DFT results

Crystal	System	Functional	Remark	Result
(101)-oriented α-cristobalite SiO2 with 4.9 single surface silanol groups per square nanometer	etch step (*CH2)2(*O)SiF + HF(g) → (*CH2)2SiF2 + *OH (HF breaking the Si-O back bond; CH2 in place of two of the site's O neighbours), in-plane cell area of 1.63 nm²	HSE06-D3(BJ)//r²SCAN+rVV10 with a ωB97M-V cluster correction	r2SCAN+rVV10 missed its lab check on barriers	activation barrier (from the adsorbed state) 1.85 eV; transition-state energy (relative to the separated reactants) 1.22 eV; reverse barrier 1.33 eV
Mn on pristine free-standing 1L h-BN (single atom)	as-landed position, N_sheet = 72 with PBC	HSE06+rVV10 on r²SCAN+rVV10 geometries	-	highest filled level relative to the vacuum (on the atom's side) -4.64 eV; lowest empty level relative to the vacuum (on the atom's side) -1.48 eV
amorphous InGaZnO4	O atom (bonded to 1 In, 1 Ga and 1 Zn; 2.93 Å from the defect) at an O vacancy holding one H (charge +1; as H on metal; the missing O was bonded to 1 In, 1 Ga and 1 Zn; nearest metals Zn at 1.9 Å, Ga at 2.0 Å, In at 2.2 Å, Ga at 2.6 Å and Ga at 2.9 Å)	r²SCAN	such values missed their lab check; a learned potential made the glass; the sign means little, as η is near 1	quadrupole coupling C_Q of ¹⁷O 5.26 MHz; field-gradient asymmetry η 0.97
reaction 17/3 NiAl(s) + NiCp(NO)(g) → 4/3 Ni5Al3(s) + 1/3 Al2O3(s) + AlN(s) + 15/4 C(s) + 5/4 CH4(g)	-	r²SCAN+rVV10//rev-vdW-DF2	this method missed its lab check, putting depositions too far uphill	electronic reaction energy -9.83 eV; reaction free energy with each gas at 1 bar (200 °C) -9.46 eV; reaction free energy with each gas at 1 bar (300 °C) -9.38 eV; reaction free energy with each gas at 1 bar (400 °C) -9.30 eV
gaseous 1,3-diisopropyltriazene (Htriaz)	C atom (bonded to 3 H and C; C-C 1.53 Å; one of 2 alike), one molecule in free space	RPBE ΔSCF on r²SCAN+rVV10 geometries	-	core-level C 1s binding energy (from the vacuum level, calibrated to one measured line) 290.47 eV; core-level C 1s binding-energy shift (relative to C bonded to 4 H in gaseous CH4) -0.37 eV
interstitially incorporated Sb in amorphous Al2O3	q = +2 e, Fermi level in mid-gap, arithmetic mean over the global-minimum sites of the cells	HSE06 on r²SCAN geometries	not checked against measurements; a learned potential made the glass	solution energy (against a free Sb atom) 0.46 eV
amorphous InGaO_x (In/Ga = 1/1)	O atom (bonded to 3 In and 1 Ga; 3.03 Å from the defect) at interstitial H (charge -1; as a hydroxyl; nearest metals Ga at 2.4 Å, Ga at 2.4 Å, Ga at 2.6 Å, In at 2.9 Å and In at 3.1 Å)	LAK on r²SCAN geometries	such values missed their lab check; a learned potential made the glass; it may ionize in a larger cell; metals trap two of the electrons, and in HSE06 such forms are almost never as stable as charge +1; includes a lasting rearrangement of the glass	quadrupole coupling C_Q of ¹⁷O -1.95 MHz
gaseous Ga(C2H5)2(CH3O)	-	ωB97X-D3(BJ)	-	dipole moment 1.67 D